The reaction O-[C3H9Si]* + AlMe3 → O-AlMe2* + [C3H9Si]Me (AlMe3 = trimethylaluminium) at a full inhibitor layer of (dimethylamino)trimethylsilane (bound by SiMe3(NMe2) + H* → SiC3H9* + C2H7N; 2.7 per nm²), less one molecule per cell, on amorphous Al2O3 with 7.2 OH per nm² (1.11 nm² cell, gas at 10 Pa) was studied in transition-state theory on ωB97M-V//r²SCAN+rVV10 (remark: not checked against measurements; from a constrained structure, not a true saddle; one patch of a glass that a learned potential made; the slab has a lower form; with estimated vibrations), where its log10[k(250 °C)/s⁻¹] for the adsorbed precursor state reacting equals -6.0.

Within transition-state theory on ωB97M-V//r²SCAN+rVV10, the reaction HfCp(OMe)3 → Hf(C5H5)(OMe)2* + OMe* (HfCp(OMe)3 = (cyclopentadienyl)trimethoxohafnium) on amorphous Ta2O5 with 4.7 OH per nm² (1.27 nm² cell, gas at 10 Pa) (remark: r2SCAN+rVV10 missed its lab check on sticking probabilities; crowded by its periodic images; includes a rearrangement of the surface; one patch of a glass that a learned potential made; the saddle may be that of another motion; the slab has a lower form; with estimated vibrations) is found to have a log10[k(250 °C)/s⁻¹] for the adsorbed precursor state reacting of 6.8.

The reaction Hf(NMe2)4 → Hf(NMe2)3* + NMe2* (Hf(NMe2)4 = tetrakis(dimethylamido)hafnium) at a full inhibitor layer of pyridine (bound by pyridine → pyridine*; 2.5 per nm²) on bare Ru(0001) (1.57 nm² cell, gas at 10 Pa) was studied in transition-state theory on rev-vdW-DF2//r²SCAN+rVV10 (remark: not checked against measurements; from a constrained structure, not a true saddle; with estimated vibrations), where its log10[k(250 °C)/s⁻¹] for the adsorbed precursor state reacting equals -12.9.

The reaction [C5H7O2]* + MoO2Cl2 → Cl* + [C5H7O2]MoO2Cl* at a full inhibitor layer of acetylacetone (enol) (bound by Hacac + OH* → C5H7O2* + H2O; 2.0 per nm²), less one molecule per cell, on a-TiO₂ with an OH site density of 4.1 sites/nm² (1.46 nm² surface unit cell, gas-phase pressure of 10 Pa) was studied in transition-state theory on optB88-vdW//r²SCAN+rVV10 (remark: not checked against measurements; one patch of a glass that a learned potential made; with estimated vibrations), where its log10[k(400 °C)/s⁻¹] for the adsorbed precursor state reacting equals 5.0.

The reaction O-[C3H9Si]* + Hf(NMe2)4 → O-Hf(NMe2)3* + [C3H9Si]NMe2 (Hf(NMe2)4 = tetrakis(dimethylamido)hafnium) at a full inhibitor layer of (diethylamino)trimethylsilane (bound by SiMe3(NEt2) + H* → SiC3H9* + C4H11N; 2.5 per nm²), less one molecule per cell, on a-HfO₂ with an OH site density of 6.7 sites/nm² (1.19 nm² surface unit cell, gas-phase pressure of 10 Pa) was studied in transition-state theory on ωB97M-V//r²SCAN+rVV10 (remark: not checked against measurements; an unconfirmed saddle; one patch of a glass that a learned potential made; other bonds change too; with estimated vibrations), where its log10[k(250 °C)/s⁻¹] for the adsorbed precursor state reacting equals -6.8.

The reaction O-[C3H9Si]* + MoO2Cl2 → O-MoOCl2(O[C3H9Si])* at a full inhibitor layer of (dimethylamino)trimethylsilane (bound by SiMe3(NMe2) + H* → SiC3H9* + C2H7N; 2.5 per nm²), less one molecule per cell, on α-cristobalite SiO₂(101) slab terminated by single silanols at a coverage of 4.9 nm⁻² (1.63 nm² surface unit cell, gas-phase pressure of 10 Pa) was studied in transition-state theory on HSE06-D3(BJ)//r²SCAN+rVV10 (remark: not checked against measurements; with estimated vibrations), where its log10[k(400 °C)/s⁻¹] for the adsorbed precursor state reacting equals -4.3.

The reaction N-[C6H12BO2]* + MoCl5 → N-MoCl4* + [C6H12BO2]Cl at a full inhibitor layer of pinacolborane (bound by HBpin + H* → BC6H12O2* + H2; 1.7 per nm²) on amorphous Si₃N₄, surface groups: 4.3 NH₂/nm² + 4.3 NH/nm² (1.16 nm² surface unit cell, gas-phase pressure of 10 Pa) was studied in transition-state theory on optB88-vdW//r²SCAN+rVV10 (remark: not checked against measurements; its edge-sharing tetrahedra may be unusually reactive; one patch of a glass that a learned potential made; the slab has a lower form; with estimated vibrations), where its log10[k(400 °C)/s⁻¹] for the adsorbed precursor state reacting equals -4.0.

The reaction Mo(MeCp)(CO)2(NO) → Mo(MeCp)(CO)(NO)* + CO* (Mo(MeCp)(CO)2(NO) = dicarbonyl(methylcyclopentadienyl)(nitrosyl)molybdenum) at a full inhibitor layer of acetic acid (bound by AcOH → C2H3O2* + ½ H2; 7.4 per nm²) on bare W(110) (1.48 nm² cell, gas at 10 Pa) was studied in transition-state theory on optB88-vdW//r²SCAN+rVV10 (remark: not checked against measurements; the inhibitors move aside, over an unknown barrier; with estimated vibrations), where its log10[k(250 °C)/s⁻¹] for the adsorbed precursor state reacting equals -10.4.

The reaction RuO4 → RuO4* (between the inhibitors) at a full inhibitor layer of benzotriazole (bound by benzotriazole → C6H4N3* + ½ H2; 5.0 per nm²), less one molecule per cell, on bare TiN(100) slab (1.78 nm² surface unit cell, gas-phase pressure of 10 Pa) was studied in transition-state theory on optB88-vdW//r²SCAN+rVV10 (remark: not checked against measurements; from a constrained structure, not a true saddle; the adsorbed precursor is ionized, so this holds only at about one per cell; the top may be a constrained point on the way into the layer; with estimated vibrations), where its log10[k(250 °C)/s⁻¹] for the adsorbed precursor state reacting equals 2.4.

The reaction O-[C4H12NSi]* + Hf(NMe2)4 → O-Hf(NMe2)3* + [C4H12NSi]NMe2 (Hf(NMe2)4 = tetrakis(dimethylamido)hafnium) at a full inhibitor layer of bis(dimethylamino)dimethylsilane (bound by SiMe2(NMe2)2 + H* → SiC4H12N* + C2H7N; 1.4 per nm²) on Cu₂O(100) with 5.6 bridging OH per 100 Å² (model for the native oxide on copper) (1.43 nm² surface unit cell, gas-phase pressure of 10 Pa) was studied in transition-state theory on optB88-vdW//r²SCAN+rVV10 (remark: not checked against measurements; a higher saddle may lie on the way; an unconfirmed saddle; other bonds change too; with estimated vibrations), where its log10[k(250 °C)/s⁻¹] for the adsorbed precursor state reacting equals -6.9.

The reaction Si-H* + SiCl4 → Si-SiCl3* + HCl on Si(110) at 1 ML H coverage (one H on every top-layer Si) (1.25 nm² surface unit cell, gas-phase pressure of 10 Pa) was studied in transition-state theory on HSE06-D3(BJ)//r²SCAN+rVV10 (remark: r2SCAN+rVV10 missed its lab check on sticking probabilities; with estimated vibrations), where its log10[k(250 °C)/s⁻¹] for the adsorbed precursor state reacting equals -14.3.

The reaction Mo(NtBu)2(NMe2)2 → Mo(NtBu)(NMe2)2* + NtBu* (Mo(NtBu)2(NMe2)2 = bis(tert-butylimido)bis(dimethylamido)molybdenum) at a full inhibitor layer of aniline (bound by aniline → C6H6N* + ½ H2; 2.6 per nm²), less one molecule per cell, on pristine Mo(110) (1.54 nm² surface unit cell, gas-phase pressure of 10 Pa) was studied in transition-state theory on optB88-vdW//r²SCAN+rVV10 (remark: not checked against measurements; with estimated vibrations), where its log10[k(250 °C)/s⁻¹] for the adsorbed precursor state reacting equals -7.0.